## Mg2InPN4 (230) surface (space group #31)
r²SCAN results
specific surface energy: 1.60 J/m^2

## LiSrCd4 (0001) surface (space group #191)
r²SCAN results
specific surface energy: 0.61 J/m^2